Calculated properties

With rev-vdW-DF2, we obtain for the Ru(CH3C(CH)C(CH2)CH3) fragment adsorbed on the (110) surface of RuAl terminated by both aluminum and ruthenium (remark: this method missed its lab check; some starts fell apart, so it may be short-lived) an E_f [reference phases: Ru(s), CH4(g), H2(g)] of 5.39 eV.

With r2SCAN meta-GGA, we obtain for fluorine incorporated in place of oxygen in the amorphous In2O3 network (O site initially coordinated by four In (2.10, 2.18, 2.21, 2.22 Å), Fermi level at the CBM, chemical potentials from ½F2 and ½O2) (remark: a learned potential made the glass; not checked against measurements; one site in one model) a ΔE_f (charge +1) of -1.83 eV.

With rev-vdW-DF2, we obtain for cyclo[CH2CH2CH2CHCH2CH2CHCH] adsorbed on Ir(100) (remark: this method missed its lab check) an E_form using CH4 gas and H2 gas as references of 5.26 eV.

With RPBE//rev-vdW-DF2, we obtain for atomic O on Mo(321) pre-covered by ethylbenzene at 1.2 molecules/nm² (1.67 nm² cell, PhEt: ethylbenzene) (remark: the same calculation in rev-vdW-DF2 missed its lab check on clean surfaces) an E_form using H2O gas and H2 gas as references of -1.64 eV.

With r2SCAN meta-GGA, we obtain for oxygen vacancy near the a-ZrO2/a-SiO2 interface (2.0 Å into the a-ZrO2 layer from interface 2, bonded to 3 Zr, E_F at E_V(a-ZrO2), reference: O2 molecules) (remark: one site in one model; not checked against measurements) a ΔE_f, charge state 0 of 5.97 eV.

Calculations on interstitial O in amorphous In-Ga-Zn oxide (In:Ga:Zn = 1:3:6) (at a site where it rests at charge 0 as a peroxide ion, with O bonded to Ga at 1.92 Å, Zn at 2.02 Å, and O bonded to Zn at 2.05 Å, Zn at 2.06 Å, In at 2.65 Å, Fermi level at the conduction band minimum, against ½O2) with r2SCAN meta-GGA (remark: a learned potential made the glass; not checked against measurements, and a related check on crystals missed; a single hole may be bound too weakly; one site in one model) yield a ΔE_f (charge -1) of -0.01 eV.

Calculations on SiCl3 adsorbed on the Si-terminated Mo3Si(110) surface pre-covered by 8.9 C nm⁻² (supercell area of 1.35 nm²) with rev-vdW-DF2 (remark: this method missed its lab check on clean surfaces; the surface itself rearranges; an adsorbed state may be short-lived; may include a further rebuilding of the surface) yield an E_f [HCl(g)/SiH4(g)/H2(g) reference] of -3.40 eV and an E_ads − E_ads(clean surface), positive if weaker of 0.33 eV.

With rev-vdW-DF2, we obtain for Zr(cyclo[C(CH2)CHCHCHCH])(MeCp) adsorbed on Si-terminated ZrSi2(021) (axes c < a < b) (remark: this method missed its lab check) an E_f [reference phases: Zr(s), CH4(g), H2(g)] of 9.10 eV.

Calculations on SiH2CH3 on the Si-terminated TiSi2(111) slab (Strukturbericht C54, initial Ti adatom density 17.6 per nm²) (supercell area of 1.36 nm²) with RPBE//rev-vdW-DF2 (remark: the same calculation in rev-vdW-DF2 missed its lab check on clean surfaces; the program warned about an electronic state; an adsorbed state may be short-lived) yield an E_f [CH4(g)/SiH4(g)/H2(g) reference] of -1.05 eV and an E_ads − E_ads(clean surface), positive if weaker of -1.39 eV.

Calculations on a Ga vacancy near the interface of Al2O3 on As-terminated In0.5Ga0.5As(001) (5.4 Å into the In0.5Ga0.5As from interface 1, the upper As-terminated (001) face of In0.5Ga0.5As against Al2O3, at a site bonded to 4 As, Fermi level at the VBM of In0.5Ga0.5As, against α-Ga) with HSE06 hybrid DFT (remark: one site in one model; the defect moves or rebonds away from this site; a hybrid's energy for a metal is a doubtful reference; not checked against measurements) yield a ΔE_f, charge state +3 of 2.48 eV, a ΔE_f, charge state +2 of 2.60 eV and a ΔE_f, charge state +1 of 2.29 eV.

Calculations on CH3O* on p-cymene-precovered Ru(0001) (0.6 cymene/nm²) (1.59 nm² cell, cymene: p-cymene) with optB88-vdW//rev-vdW-DF2 (remark: the same calculation in rev-vdW-DF2 missed its lab check on clean surfaces) yield an E_f [CH4(g)/H2O(g)/H2(g) reference] of 0.35 eV.

Calculations on an In-vacancy defect near the interface of pseudomorphically strained In0.5Ga0.5As on InP(001) (0.8 Å into the InP from interface 1, at a site bonded to 2 As + 2 P, Fermi level at the VBM of In0.5Ga0.5As, against tetragonal In) with HSE06 hybrid DFT (remark: one site in one model; the defect moves or rebonds away from this site; not converged with the cell's size; a hybrid's energy for a metal is a doubtful reference; not checked against measurements) yield a ΔE_f, charge state +1 of 2.90 eV.

Calculations on Ni(CH3CH(CH3)NC(CH3)NC(CH3)CH3)(iPr-amd) adsorbed on Al-terminated Ni2Al3(10-11) (iPr-amd: N,N'-diisopropylacetamidinate) with RPBE//rev-vdW-DF2 (remark: the same calculation in rev-vdW-DF2 missed its lab check; some starts fell apart, so it may be short-lived) yield a formation energy taking Ni(s), CH4(g), NH3(g) and H2(g) as the reference states of 16.72 eV.

With HISS, we obtain for N on O's site near the interface of Al2O3 on GaN(0001) (4.6 Å into the amorphous Al2O3 from interface 2, the N face, (000-1), of GaN against Al2O3, at a site bonded to 3 Al, Fermi level at the VBM of GaN, against N2 molecules and O2 molecules) (remark: one site in one model; not checked against measurements) a ΔE_f, charge state +1 of 3.69 eV, a ΔE_f, charge state 0 of 5.15 eV and a ΔE_f, charge state -1 of 7.38 eV.

Calculations on atomic C adsorbed on Rh(211) precovered with 9.4 CO per nm² (1.07 nm² cell) with rev-vdW-DF2 (remark: this method missed its lab check on clean surfaces) yield an E_form using CH4 gas and H2 gas as references of 1.21 eV and an E_ads − E_ads(clean surface), positive if weaker of 0.28 eV.

With r2SCAN meta-GGA, we obtain for a neutral Si vacancy defect (v(Si)) in RhSi (Pnma) (remark: not checked against measurements) a defect formation energy with the Si chemical potential set to bulk Si of 3.07 eV.

Calculations on atomic H adsorbed on Co/Si-terminated CoSi(100) precovered with 15.4 H per nm² (1.17 nm² cell) with RPBE//rev-vdW-DF2 (remark: the same calculation in rev-vdW-DF2 missed its lab check on clean surfaces) yield a formation energy E_f with respect to gaseous H2 of 0.20 eV and an E_ads − E_ads(clean surface), positive if weaker of 0.31 eV.

Calculations on HfHCpN adsorbed on Hf/N-terminated HfN(100) with optB88-vdW//rev-vdW-DF2 (remark: the same calculation in rev-vdW-DF2 missed its lab check) yield a formation energy taking Hf(s), CH4(g), NH3(g) and H2(g) as the reference states of 2.31 eV.

Calculations on Ni(CH2CHCH)/SiCl-covered δ-Ni2Si(100) (b < a < c, Ni-terminated, 8.6 SiCl/nm²) (supercell area of 1.05 nm²) with optB88-vdW//rev-vdW-DF2 (remark: the same calculation in rev-vdW-DF2 missed its lab check on clean surfaces; the layer rearranges into a higher form than its reference, and a lower one may exist; the layer has a lower arrangement that the search missed) yield an E_f [reference phases: Ni(s), CH4(g), H2(g)] of 4.14 eV and an E_ads − E_ads(clean surface), positive if weaker of 1.26 eV.

Calculations on interstitial H near the amorphous Al2O3/β-Ga2O3(-201) interface (4.7 Å into the amorphous Al2O3 from interface 1, bonded to 1 O at charge +1, bonded to 2 Al at charge -1, Fermi level at the VBM of β-Ga2O3, against H2 molecules) with HISS (remark: one site in one model; not checked against measurements) yield a ΔE_f, charge state 0 of 2.82 eV and a ΔE_f, charge state -1 of 6.89 eV.

With r2SCAN meta-GGA, we obtain for an O vacancy near the interface of nitrided SiO2 on 4H-SiC(11-20) (2.0 Å into the amorphous SiO2 from interface 1, at a site bonded to 2 Si, Fermi level at the VBM of 4H-SiC, against O2 molecules) (remark: one site in one model; not checked against measurements) a ΔE_f, charge state +2 of 6.63 eV, a ΔE_f, charge state +1 of 6.70 eV and a ΔE_f, charge state 0 of 5.58 eV.

Calculations on CCHCHCHCC on Si-terminated tetragonal WSi2(112) at an initial Si adatom coverage of 14.5 × 10¹⁴ cm⁻² (supercell area of 1.24 nm²) with rev-vdW-DF2 (remark: this method missed its lab check on clean surfaces; the surface itself rearranges; the layer rearranges into a higher form than its reference, and a lower one may exist; the search may have missed a lower arrangement of the layer) yield an E_form using CH4 gas and H2 gas as references of 7.69 eV.

Calculations on hydrogen interstitial (H_i) in a-In-Sn-Zn-O with In:Sn:Zn = 4:1:1 (averaged across sites, E_F at the CBM, relative to half the H2 energy) with HSE06 (relaxed in HSE06) (remark: a learned potential made the glass; not checked against measurements; some of its traps are shallow in r2SCAN, and may ionise in a larger cell) yield a ΔE_f (charge -1) of 0.92 eV.

Calculations on interstitial hydrogen close to the interface between HfO2 and GaAs(110) (6.2 Å into the GaAs from interface 2, the lower (110) face of GaAs against HfO2, bonded to 1 As + 1 Ga at charge +1, bonded to 1 Ga at charge -1, Fermi level at the VBM of GaAs, against H2 molecules) with r2SCAN meta-GGA (remark: one site in one model; its depth differs with its charge; not checked against measurements) yield a ΔE_f, charge state +1 of 0.96 eV.

With r2SCAN meta-GGA, we obtain for an O vacancy in amorphous In-Si oxide (In:Si = 14:1) (mean over sites, Fermi level at the conduction band minimum, against ½O2) (remark: a learned potential made the glass; not checked against measurements) a ΔE_f (charge +2) of 1.87 eV.

With HSE06 hybrid DFT, we obtain for interstitial Cl in amorphous In-Ga-O with an In/Ga atomic ratio of 1/5 (site where it sits as a chloride ion in charge state -1, Cl bonded to In at 2.52 Å and Ga at 2.66 Å, E_F at the CBM, relative to ½Cl2) (remark: a learned potential made the glass; not checked against measurements; one site in one model; includes a lasting rearrangement of the glass) a ΔE_f (charge -1) of -1.00 eV.

With rev-vdW-DF2, we obtain for SiH3SiHSiH3 adsorbed on the CH3-precovered Si-terminated NbSi2(10-12) surface (7.8 CH3/nm²) (supercell area of 1.53 nm²) (remark: this method missed its lab check on clean surfaces; the surface itself rearranges; the layer rearranges into a higher form than its reference, and a lower one may exist; an adsorbed state may be short-lived; may include a further rebuilding of the surface) an E_form using SiH4 gas and H2 gas as references of 0.76 eV and an E_ads − E_ads(clean surface), positive if weaker of 2.40 eV.

Calculations on SiClI2 adsorbed on the Si-terminated Mo5Si3(110) surface with rev-vdW-DF2 (remark: this method missed its lab check) yield an energy of formation from HCl(g), SiH4(g), HI(g) and H2(g) of -3.84 eV.

Calculations on cyclo[CCHCHCHCH] adsorbed on Al-terminated γ-TiAl(110) precovered with 15.3 Al per nm² (1.37 nm² cell) with r²SCAN+rVV10//rev-vdW-DF2 (remark: the same calculation in rev-vdW-DF2 missed its lab check on clean surfaces; the slab's lower magnetic state isn't used) yield an E_form using CH4 gas and H2 gas as references of 5.94 eV and an E_ads − E_ads(clean surface), positive if weaker of -0.70 eV.

With r²SCAN+rVV10//rev-vdW-DF2, we obtain for AlH2 adsorbed on Al-terminated NiAl(100) (remark: the same calculation in rev-vdW-DF2 missed its lab check) a formation energy with respect to solid Al and gas-phase H2 of -1.07 eV.

With HISS, we obtain for interstitial H near the Ge(001)/Al2O3 interface (0.7 Å into the amorphous Al2O3 from interface 1, the upper (001) face of Ge against Al2O3, bonded to 1 O at charge +1, bonded to 1 O at charge -1, Fermi level at the VBM of Ge, against H2 molecules) (remark: one site in one model; includes a wider rearrangement of the stack; the H stays a proton, with its electrons on the stack's own atoms; its depth differs with its charge; not checked against measurements) a ΔE_f, charge state -1 of -0.92 eV.

With r²SCAN+rVV10, we obtain for interstitial O near the interface of amorphous HfO2 on monolayer MoS2 (0.1 Å into the monolayer MoS2 from interface 2, bonded to 3 Hf at charge +2, bonded to 3 Hf at charge -2, Fermi level at the VBM of monolayer MoS2, against O2 molecules) (remark: one site in one model; its depth differs with its charge; not checked against measurements) a ΔE_f, charge state -1 of 1.35 eV.